First-principles data

B3LYP-D4/C-PCM run on scission of the Si-N bond of Si(NHSiH3)2(OH)-NHSiH3 (a Si3N4 model cluster) by HF2⁻ in aqueous solution, 3 further explicit waters, etchant at 1 mol/L, associative path (remark: this method missed its lab check; ωB97M-V's Si-N barriers are far below those from measured etch rates) finished: free energy difference at 25 °C between the two points that fix the ωB97M-V barrier (upper minus lower) = 68.5 kJ/mol
B3LYP-D4/C-PCM run on aqueous cleavage of the Si-O bond of Si(CH3)3-OSiH3 (a cluster model of a low-k organosilicate) by HO2⁻ (keeping its O-O bond), 3 further explicit waters, etchant at 1 mol/L, associative path (remark: this method missed its lab check) finished: free energy difference at 25 °C between the two points that fix the ωB97M-V barrier (upper minus lower) = 78.2 kJ/mol
B3LYP-D4/C-PCM run on HF2⁻-induced cleavage in water of the Ge–Si bond in a Ge(OSiH3)3-SiH3 cluster representing SiGe below its native oxide layer, 3 further explicit waters, etchant at 1 mol/L, associative path (remark: this method missed its lab check; B3LYP-D4 and ωB97M-V disagree, so the saddle may be misplaced; ωB97M-V's barriers for Ge and SiGe are far above those from measured etch rates) finished: free energy difference at 25 °C between the two points that fix the ωB97M-V barrier (upper minus lower) = 200.0 kJ/mol
B3LYP-D4/C-PCM run on the aqueous cleavage of the Hf-N bond of Hf(OH)3-NHHf(OH)3 (a cluster model of the oxidised surface of a nitride of Hf) by acid hydrolysis with H3O⁺, 3 further explicit waters, etchant at 1 mol/L, hydrolysis (remark: this method missed its lab check; rough, as its top isn't a saddle; the metal has fewer neighbors than in many solids, so may react far more easily than its film; the metal may hold too few waters; ωB97M-V's barriers on metals are below measured ones; forms with a further bridge, which can be much lower, were left out) finished: free energy difference at 25 °C between the two points that fix the ωB97M-V barrier (upper minus lower) = 42.4 kJ/mol